{"formula": "TiGe2", "sg": "#180", "xc": "DFT (r2SCAN)", "density ρ [g/cm^3]": 6.772, "mean nearest-neighbour (NN) spacing [Å]": 2.668, "cell length a [Å]": 4.918, "c [Å]": 6.782, "average nearest-neighbor distance at the 10-coordinate Ge site [Å]": 2.771, "lab value": "TiGe2 (TiSi2 type, Fddd): density 6.69 g/cm³ (X-ray)"}
{"formula": "Zr2Co2Au", "sg": "#71", "xc": "DFT (r2SCAN)", "density ρ [g/cm^3]": 10.02, "mean nearest-neighbour (NN) spacing [Å]": 2.446, "cell length a [Å]": 4.242, "cell parameter along the b axis [Å]": 5.268, "c [Å]": 7.377, "average nearest-neighbor distance at the 4-coordinate Au site [Å]": 2.625}
{"formula": "Sc2TiO5", "sg": "#36", "xc": "hybrid DFT (HSE06)", "density ρ [g/cm^3]": 3.618, "mean nearest-neighbour (NN) spacing [Å]": 1.930, "cell length a [Å]": 14.66, "cell parameter along the b axis [Å]": 5.083, "c [Å]": 5.367, "average nearest-neighbor distance at the 4-coordinate Ti site [Å]": 1.801}
{"formula": "Ca2AuAs", "sg": "#225", "xc": "DFT (r2SCAN)", "density ρ [g/cm^3]": 6.204, "mean nearest-neighbour (NN) spacing [Å]": 3.128, "cell length a [Å]": 7.223, "average nearest-neighbor distance at the 8-coordinate As site [Å]": 3.128}
{"formula": "In2GaAsP2", "sg": "#119", "xc": "DFT (r2SCAN)", "density ρ [g/cm^3]": 4.894, "mean nearest-neighbour (NN) spacing [Å]": 2.493, "cell length a [Å]": 4.103, "c [Å]": 17.58, "average nearest-neighbor distance at the 4-coordinate P site [Å]": 2.484}
{"formula": "K3Cl2Br", "sg": "#164", "xc": "hybrid DFT (HSE06)", "density ρ [g/cm^3]": 2.208, "mean nearest-neighbour (NN) spacing [Å]": 3.210, "cell length a [Å]": 4.562, "c [Å]": 11.19, "average nearest-neighbor distance at the 6-coordinate K site [Å]": 3.227}
{"formula": "B2 NiMn", "case": "uniaxially strained by +1.5% along [001]", "xc": "DFT (r2SCAN)", "density ρ [g/cm^3]": 7.555, "mean nearest-neighbour (NN) spacing [Å]": 2.532, "smallest first-neighbour distance of nickel [Å]": 2.532, "first-shell Ni bond distance (max.) [Å]": 2.532, "average transverse strain [%]": -0.712}
{"formula": "Hf4InPtN2", "sg": "#187", "xc": "DFT (r2SCAN)", "density ρ [g/cm^3]": 13.64, "mean nearest-neighbour (NN) spacing [Å]": 2.426, "cell length a [Å]": 3.230, "c [Å]": 14.18, "average nearest-neighbor distance at the 12-coordinate Pt site [Å]": 3.024}
{"formula": "Nb2Ti2CN3", "sg": "#6", "xc": "DFT (r2SCAN)", "density ρ [g/cm^3]": 6.630, "mean nearest-neighbour (NN) spacing [Å]": 2.178, "cell length a [Å]": 5.548, "cell parameter along the b axis [Å]": 2.960, "c [Å]": 5.809, "∠(a, c) of the conventional cell [deg]": 118.2}
{"formula": "chalcopyrite ZnSiAs2", "sg": "I-42d", "xc": "DFT (r2SCAN)", "density ρ [g/cm^3]": 4.706, "mean nearest-neighbour (NN) spacing [Å]": 2.387, "cell length a [Å]": 5.606, "c [Å]": 10.93, "average nearest-neighbor distance at the 4-coordinate Si site [Å]": 2.366, "lab value": "density 4.7 g/cm³ (chalcopyrite), a = 5.61, c = 10.88 Å (chalcopyrite, 298 K)"}
{"formula": "CsNaCdS2", "sg": "#119", "xc": "DFT (r2SCAN)", "density ρ [g/cm^3]": 3.924, "mean nearest-neighbour (NN) spacing [Å]": 2.874, "cell length a [Å]": 4.429, "c [Å]": 14.35, "average nearest-neighbor distance at the 4-coordinate Cd site [Å]": 2.644}
{"formula": "W3MoO8", "sg": "#25", "xc": "r²SCAN+D3(BJ)", "density ρ [g/cm^3]": 9.421, "mean nearest-neighbour (NN) spacing [Å]": 2.025, "cell length a [Å]": 2.810, "cell parameter along the b axis [Å]": 9.994, "c [Å]": 4.867, "average distance between O and its 3 nearest neighbours [Å]": 2.031}
{"formula": "Sr3CaO4", "sg": "Pm-3m", "case": "-0.5% uniaxial strain along [001]", "xc": "hybrid DFT (HSE06)", "density ρ [g/cm^3]": 4.642, "mean nearest-neighbour (NN) spacing [Å]": 2.531, "smallest first-neighbour distance of calcium [Å]": 2.531, "first-shell Ca bond distance (max.) [Å]": 2.546, "average transverse strain [%]": 0.111}
{"formula": "Y2NbVO8", "sg": "I-4", "xc": "hybrid DFT (HSE06)", "density ρ [g/cm^3]": 5.152, "mean nearest-neighbour (NN) spacing [Å]": 1.874, "cell length a [Å]": 5.115, "c [Å]": 11.08, "average distance between Nb and its 4 nearest neighbours [Å]": 1.854, "average distance between V and its 4 nearest neighbours [Å]": 1.718}
{"formula": "Pd4Se7S", "sg": "#156", "xc": "r²SCAN+D3(BJ)", "density ρ [g/cm^3]": 7.189, "mean nearest-neighbour (NN) spacing [Å]": 2.477, "cell length a [Å]": 7.448, "c [Å]": 4.858, "average distance between Se and its 3 nearest neighbours [Å]": 2.519, "average distance between S and its 3 nearest neighbours [Å]": 2.412}
{"formula": "AgGaC4P2N2", "sg": "Cmm2", "xc": "DFT (PBEsol)", "density ρ [g/cm^3]": 1.948, "mean nearest-neighbour (NN) spacing [Å]": 1.493, "cell length a [Å]": 8.543, "cell parameter along the b axis [Å]": 9.798, "c [Å]": 6.428, "average nearest-neighbor distance at the 4-coordinate Ga site [Å]": 1.956}
{"formula": "W3Cu2", "sg": "#139", "xc": "DFT (r2SCAN)", "density ρ [g/cm^3]": 15.78, "mean nearest-neighbour (NN) spacing [Å]": 2.627, "cell length a [Å]": 3.164, "c [Å]": 14.28, "average distance from the W site to its first coordination shell [Å]": 2.816}
{"formula": "In2AuSn2", "sg": "P3m1", "xc": "DFT (r2SCAN)", "density ρ [g/cm^3]": 8.413, "mean nearest-neighbour (NN) spacing [Å]": 2.863, "cell length a [Å]": 4.443, "c [Å]": 7.667, "average nearest-neighbor distance at the 11-coordinate In site [Å]": 3.388}
{"formula": "NbAu4", "sg": "#12", "xc": "DFT (PBEsol)", "density ρ [g/cm^3]": 17.25, "mean nearest-neighbour (NN) spacing [Å]": 2.832, "cell length a [Å]": 9.010, "cell parameter along the b axis [Å]": 4.169, "c [Å]": 6.366, "∠(a, c) of the conventional cell [deg]": 134.8}
{"formula": "ScGa4AlN6", "sg": "P3m1", "xc": "DFT (r2SCAN)", "density ρ [g/cm^3]": 5.142, "mean nearest-neighbour (NN) spacing [Å]": 1.947, "cell length a [Å]": 3.216, "c [Å]": 15.68, "average nearest-neighbor distance at the 4-coordinate Sc site [Å]": 2.044}
{"formula": "BaSrNi2O6", "sg": "#225", "xc": "DFT (r2SCAN)", "density ρ [g/cm^3]": 6.337, "mean nearest-neighbour (NN) spacing [Å]": 2.089, "cell length a [Å]": 7.716, "average distance between Sr and its 12 nearest neighbours [Å]": 2.728, "average distance between Ba and its 12 nearest neighbours [Å]": 2.728}
{"formula": "WRu", "sg": "P4/nmm", "xc": "DFT (PBEsol)", "density ρ [g/cm^3]": 16.16, "mean nearest-neighbour (NN) spacing [Å]": 2.673, "cell length a [Å]": 3.815, "c [Å]": 8.045, "average nearest-neighbor distance at the 12-coordinate Ru site [Å]": 2.719}
{"formula": "Sc3As2", "sg": "#166", "xc": "DFT (r2SCAN)", "density ρ [g/cm^3]": 4.143, "mean nearest-neighbour (NN) spacing [Å]": 2.669, "cell length a [Å]": 3.813, "c [Å]": 27.19, "average nearest-neighbor distance at the 6-coordinate As site [Å]": 2.690}
{"formula": "Pb3CdTeS3", "sg": "#47", "xc": "DFT (r2SCAN)", "density ρ [g/cm^3]": 7.257, "mean nearest-neighbour (NN) spacing [Å]": 2.883, "cell length a [Å]": 4.189, "cell parameter along the b axis [Å]": 6.102, "c [Å]": 8.574, "average distance between S and its 6 nearest neighbours [Å]": 2.983}
{"formula": "NbRuC", "sg": "#156", "xc": "DFT (r2SCAN)", "density ρ [g/cm^3]": 8.858, "mean nearest-neighbour (NN) spacing [Å]": 2.093, "cell length a [Å]": 3.151, "c [Å]": 4.492, "average nearest-neighbor distance at the 3-coordinate Ru site [Å]": 2.040}
{"formula": "La2FeSn", "sg": "#160", "xc": "DFT (r2SCAN)", "remark": "not the ground state", "density ρ [g/cm^3]": 6.923, "mean nearest-neighbour (NN) spacing [Å]": 2.989, "cell length a [Å]": 4.735, "c [Å]": 16.76, "average nearest-neighbor distance at the 3-coordinate Fe site [Å]": 2.735}
{"formula": "HfVSi", "sg": "#129", "xc": "DFT (r2SCAN)", "density ρ [g/cm^3]": 9.001, "mean nearest-neighbour (NN) spacing [Å]": 2.592, "cell length a [Å]": 3.645, "c [Å]": 7.150, "average nearest-neighbor distance at the 5-coordinate Hf site [Å]": 2.724, "lab value": "a = 3.662, c = 7.135 Å (PbFCl type)"}
{"formula": "Pt6Zn2N", "sg": "P4/mmm", "xc": "DFT (r2SCAN)", "density ρ [g/cm^3]": 16.72, "mean nearest-neighbour (NN) spacing [Å]": 2.349, "cell length a [Å]": 4.058, "c [Å]": 7.930, "average distance from the Pt site to its first coordination shell [Å]": 2.633}
{"formula": "Ca2AsP7", "sg": "#1", "xc": "DFT (PBEsol)", "density ρ [g/cm^3]": 2.681, "mean nearest-neighbour (NN) spacing [Å]": 2.315, "cell length a [Å]": 5.194, "cell parameter along the b axis [Å]": 5.724, "c [Å]": 7.828, "average nearest-neighbor distance at the 6-coordinate Ca site [Å]": 2.943}
{"formula": "Pb4ZnS3Se2", "sg": "#107", "xc": "hybrid DFT (HSE06)", "density ρ [g/cm^3]": 7.209, "mean nearest-neighbour (NN) spacing [Å]": 2.653, "cell length a [Å]": 4.222, "c [Å]": 29.67, "average nearest-neighbor distance at the 6-coordinate Zn site [Å]": 2.805}
{"formula": "Ti6Ga2N", "sg": "#164", "xc": "DFT (r2SCAN)", "density ρ [g/cm^3]": 5.513, "mean nearest-neighbour (NN) spacing [Å]": 2.235, "cell length a [Å]": 5.724, "c [Å]": 4.678, "average nearest-neighbor distance at the 12-coordinate Ga site [Å]": 2.856}
{"formula": "Hf3SnH", "sg": "#221", "xc": "DFT (r2SCAN)", "density ρ [g/cm^3]": 12.55, "mean nearest-neighbour (NN) spacing [Å]": 2.396, "cell length a [Å]": 4.425, "average nearest-neighbor distance at the 2-coordinate Hf site [Å]": 2.213}